| crystal | symmetry | system | method | result |
|---|---|---|---|---|
| Sc2AuZn | Fm-3m | 197Au Mössbauer spectrum | r²SCAN | quadrupole splitting ΔE_Q of Au 0.00 mm/s |
| Au2AgIn | Fm-3m | 197Au Mössbauer spectrum | r²SCAN | quadrupole splitting ΔE_Q of Au 0.00 mm/s |
| YAu₂Cd | No. 225 | gold-197 Mössbauer spectra | r²SCAN | quadrupole splitting ΔE_Q of Au 0.00 mm/s |
| TiAuZn₂ | No. 216 | gold-197 Mössbauer spectra | r²SCAN | quadrupole splitting ΔE_Q of Au 0.00 mm/s |
| YPdAgAu | No. 216 | gold-197 Mössbauer spectra | r²SCAN | quadrupole splitting ΔE_Q of Au 0.00 mm/s |
| Ra4Au | Pm-3m | 197Au Mössbauer spectrum | r²SCAN | quadrupole splitting ΔE_Q of Au 0.00 mm/s |
| Heusler AgAuZn₂ | - | gold-197 Mössbauer spectra | r²SCAN | quadrupole splitting ΔE_Q of Au 0.00 mm/s |
| YAgAu₂ | No. 225 | gold-197 Mössbauer spectra | r²SCAN | quadrupole splitting ΔE_Q of Au 0.00 mm/s |
| DyAuPb | No. 216 | gold-197 Mössbauer spectra | r²SCAN | quadrupole splitting ΔE_Q of Au 0.00 mm/s |
| BaMg₃Au | No. 221 | gold-197 Mössbauer spectra | r²SCAN | quadrupole splitting ΔE_Q of Au 0.00 mm/s |
| MnPdAuAl | No. 216 | gold-197 Mössbauer spectra | r²SCAN | quadrupole splitting ΔE_Q of Au 0.00 mm/s |
| Pd₂AuSb | No. 225 | gold-197 Mössbauer spectra | r²SCAN | quadrupole splitting ΔE_Q of Au 0.00 mm/s |
| PdAuSi | No. 216 | gold-197 Mössbauer spectra | r²SCAN | quadrupole splitting ΔE_Q of Au 0.00 mm/s |
| CeCdSn₂ | No. 123 | tin-119 Mössbauer spectra | r²SCAN | quadrupole splitting ΔE_Q of Sn -1.82 mm/s; V_zz(Sn) 21.5 ×10²¹ V/m² |
| LaYAgAu | No. 216 | gold-197 Mössbauer spectra | r²SCAN | quadrupole splitting ΔE_Q of Au 0.00 mm/s |
| Sc₂AgAu | No. 225 | gold-197 Mössbauer spectra | r²SCAN | quadrupole splitting ΔE_Q of Au 0.00 mm/s |
| TaNi4Au | F-43m | 197Au Mössbauer spectrum | r²SCAN | quadrupole splitting ΔE_Q of Au 0.00 mm/s |
| YAg₄Au | No. 216 | gold-197 Mössbauer spectra | r²SCAN | quadrupole splitting ΔE_Q of Au 0.00 mm/s |
| Cu₄AuSb | No. 216 | gold-197 Mössbauer spectra | r²SCAN | quadrupole splitting ΔE_Q of Au 0.00 mm/s |
| ScMgCuAu | No. 216 | gold-197 Mössbauer spectra | r²SCAN | quadrupole splitting ΔE_Q of Au 0.00 mm/s |
| YbAu | No. 221 | gold-197 Mössbauer spectra | r²SCAN | quadrupole splitting ΔE_Q of Au 0.00 mm/s |
| ScMgPtAu | No. 216 | gold-197 Mössbauer spectra | r²SCAN | quadrupole splitting ΔE_Q of Au 0.00 mm/s |
| AuSn | No. 225 | gold-197 Mössbauer spectra | r²SCAN | quadrupole splitting ΔE_Q of Au 0.00 mm/s |
| Hf6AuIn | Pm-3 | 197Au Mössbauer spectrum | r²SCAN | quadrupole splitting ΔE_Q of Au 0.00 mm/s |